- C16H16N2S4 [P-1], P = 2 GPa: HSE06+D3 lattice parameter along the a axis 5.896 Å, cell length b 7.503 Å, unit-cell parameter c 8.982 Å, crystallographic density Dx 1.657 g/cm^3, average nearest-neighbor distance 1.197 Å, shortest center-to-vertex distance in the S coordination polyhedron 1.634 Å